Simulation summary

Bi3TiBa (P63/mmc), (10-10) surface plane, slab thickness = 19.5 Å; r²SCAN; E_vac − E_F 3.66 eV
CaPt2 (P63/mmc), (10-10) surface, 9.3 Å film; HSE; E_vac − E_F 3.21 eV
NiSnBi, (11-20) film, about 8 Å thick (on the ordered crystal's own axes), with Pb for the outermost Sn; optPBE-vdW; E_vac − E_F 4.29 eV
InPtY2 (P4/mmm), (110) surface plane, slab thickness = 5.0 Å; GGA-PBEsol; E_vac − E_F 3.30 eV
Cr2SbTe6 (P-31m), (11-20) surface plane, slab thickness = 3.5 Å; LDA+SOC (remark: not the ground state); E_vac − E_F 4.81 eV
WTaS3Se (Cm), isolated sheet, 1L; rVV10 (remark: doubtful); E_vac − E_F 5.91 eV
Pd5Zr3 (P4/mmm), (110) surface plane, slab thickness = 4.9 Å; HSE; E_vac − E_F 3.96 eV
SnZn2Ag2 (P4/mbm), (100) surface plane, slab thickness = 11.8 Å; HSE12s; E_vac − E_F 4.22 eV
Co3PdNi (R3m), (11-20) surface, 8.9 Å film; GGA-PBEsol; E_vac − E_F 4.59 eV
Au2SbTe (R-3m), (11-20) surface, 4.0 Å film; r2SCAN+SOC; E_vac − E_F 4.68 eV
MoTa5 (P4/mmm), (110) surface plane, slab thickness = 9.2 Å; HISS; E_vac − E_F 5.07 eV
Al2CuNi2 (P3m1), (11-20) surface plane, slab thickness = 4.0 Å; r2SCAN+rVV10; E_vac − E_F 4.65 eV
Y4Al2O (I4/mmm), (100) surface, 4.5 Å film; DFT-LDA; E_vac − E_F 2.96 eV
Al5Rh4Ru (P4/mmm), (110) surface plane, slab thickness = 6.3 Å; HSE; E_vac − E_F 4.72 eV
Al2GaCuIr2Ti3 (Amm2), (010) surface plane, slab thickness = 6.2 Å; vdW-DF-C09; E_vac − E_F 4.22 eV
SnV (I4/mmm), (001) surface plane, slab thickness = 22.3 Å; rSCAN; E_vac − E_F 4.51 eV
Al3CoRhIr (P4mm), (110) surface plane, slab thickness = 4.2 Å; HSE (remark: doubtful: the k-mesh, or the interpolation on it, may be too coarse); E_vac − E_F 4.79 eV
CoZrBC, film with its surfaces parallel to the (100) planes, thickness t ≈ 10 Å (ordered-cell indices), Pt substitution at the outermost Co sites; r²SCAN; E_vac − E_F 4.55 eV
NiCo, film with its surfaces parallel to the (001) planes, approximately 8 Å in thickness, {10-11}-oriented in the parent hexagonal frame, iron in place of the outermost cobalt; GGA-PBEsol; E_vac − E_F 5.07 eV
NiPdF6 (R-3), (10-10) surface plane, slab thickness = 5.7 Å; r2SCAN+rVV10; E_vac − E_F 7.86 eV
Sr6Sb3O2, film with its surfaces parallel to the (101) planes, with a thickness of about 15 Å, orientation given in the ordered crystal's own axes; HSE; E_vac − E_F 3.19 eV
Cu3Ba2O5 (Immm), (010) surface plane, slab thickness = 5.9 Å; GGA-PBEsol; E_vac − E_F 3.85 eV
Nb2Se (C2/m), (100) surface plane, slab thickness = 20.8 Å; r²SCAN; E_vac − E_F 3.92 eV
TiScP (P4/nmm), (001) surface plane, slab thickness = 14.1 Å; v2-sregTM; E_vac − E_F 2.56 eV
MgCa4 (I4/m), (100) surface plane, slab thickness = 9.6 Å; r²SCAN; E_vac − E_F 2.72 eV
NiZrSi2 (Cmcm), (001) surface plane, slab thickness = 7.6 Å; BEEF-vdW; E_vac − E_F 4.54 eV
WNbHf2C4 (C2/m), (010) surface plane, slab thickness = 7.9 Å; GGA-PBEsol; E_vac − E_F 3.66 eV
Ca2Sr3Ba4 (C2/m), (010) surface plane, slab thickness = 13.3 Å; r2SCAN+SOC; E_vac − E_F 2.54 eV
InCo2Nb2 (P4/mbm), (100) surface plane, slab thickness = 7.0 Å; MS0; E_vac − E_F 3.98 eV
RuTiZr2N4 (P21/m), (100) surface plane, slab thickness = 10.2 Å; GGA-PBEsol; E_vac − E_F 4.11 eV
PdV2 (P4/nmm), (100) surface plane, slab thickness = 4.4 Å; DFT-LDA; E_vac − E_F 4.06 eV
ZnCaBa, film with its surfaces parallel to the (100) planes, thickness t ≈ 14 Å (ordered-cell indices), Cd substitution at the outermost Ca sites; r²SCAN; E_vac − E_F 2.65 eV